First-principles data

Within GGA-PBE, hexagonal CdGeAs$_{4}$P$_{2}$ [P$\bar{6}$m2] (under 6 GPa) is found to have a density of states within about 0.2 eV of the Fermi level of 0.325 states/eV per atom.
Within GGA-PBEsol, MgZnO2 [Pmc21] (+1% uniaxial strain along [100]) (remark: without LO-TO splitting) is found to have a highest zone-center phonon of 544 cm⁻¹.
Within GGA-PBEsol, BC2As [Pmm2] (+1% biaxial strain in the (100) plane) is found to have a density of states within about 0.2 eV of the Fermi level of 0.025 states/eV per atom, an energy relative to the unstrained cell of 3.545 meV/atom and a mean in-plane stress, positive in tension of 6.148 GPa.
wurtzite AlN [P63mc] (+2.4% uniaxial strain along [11-20]) was studied in MEAM (force field), where its energy relative to the unstrained cell equals 2.243 meV/atom and its uniaxial stress, positive in tension equals 2.272 GPa.